DFT results

SevenNet-0 (machine-learned potential) predicts that BSb [P63/mmc] (remark: doubtful: it includes the strain energy of another functional's geometry) has an E_f of 0.9 eV atom⁻¹.